{"formula": "amorphous mixed oxide of indium, gallium and zinc in the atomic proportions 5:1:3", "case": "O atom (bonded to 2 In, 1 Ga and 1 Zn; 3.73 Å from the defect) at interstitial H (charge -1; as a hydroxyl; nearest metals In at 2.5 Å, In at 2.6 Å, In at 2.6 Å, Ga at 2.7 Å and Zn at 3.0 Å)", "xc": "LAK on r2SCAN geometries", "remark": "such values missed their lab check; a learned potential made the glass; it may ionize in a larger cell; metals trap two of the electrons, and in HSE06 such forms are almost never as stable as charge +1", "¹⁷O QCC (C_Q) [MHz]": 2.36}
{"formula": "amorphous mixed oxide of indium, gallium and zinc in the atomic proportions 1:1:2", "case": "O atom (bonded to 1 In and 2 Zn; 2.78 Å from the defect) at an O vacancy holding one H (charge -1; as H on metal; the missing O was bonded to 2 Ga and 1 Zn; nearest metals Ga at 1.5 Å, Ga at 1.7 Å, Zn at 2.1 Å, Zn at 3.2 Å and Zn at 3.4 Å)", "xc": "HSE06 on r2SCAN geometries", "remark": "such values missed their lab check; a learned potential made the glass; metals trap two of the electrons, and in HSE06 such forms are almost never as stable as charge +1", "¹⁷O QCC (C_Q) [MHz]": 4.10}
{"formula": "amorphous mixed oxide of indium, gallium and zinc in the atomic proportions 3:1:1", "case": "O atom (neighbours In at 2.04 Å (which has 6 O), In at 2.10 Å (5 O), In at 2.10 Å (6 O); 2.81 Å from the defect) at an O vacancy holding one H (charge +1; as H on metal; the missing O was bonded to 2 In, 1 Ga and 1 Zn; nearest metals Ga at 1.7 Å, In at 2.2 Å, In at 2.3 Å, Zn at 2.7 Å and Ga at 3.2 Å)", "xc": "LAK on r2SCAN geometries", "remark": "such values missed their lab check; a learned potential made the glass; includes a lasting rearrangement of the glass", "¹⁷O QCC (C_Q) [MHz]": 4.05, "asymmetry η_Q of the quadrupole coupling tensor": 0.74}
{"formula": "amorphous In-Ga oxide (In:Ga = 3:1)", "case": "O atom (bonded to 2 In and 1 Ga; 2.57 Å from the defect) (the lower in coupling of 2 such) at interstitial H (charge +1; as a hydroxyl; nearest metals In at 2.7 Å, In at 2.7 Å, In at 2.8 Å, Ga at 3.1 Å and In at 3.5 Å)", "xc": "r2SCAN", "remark": "such values missed their lab check; a learned potential made the glass", "¹⁷O QCC (C_Q) [MHz]": 3.88, "asymmetry η_Q of the quadrupole coupling tensor": 0.08}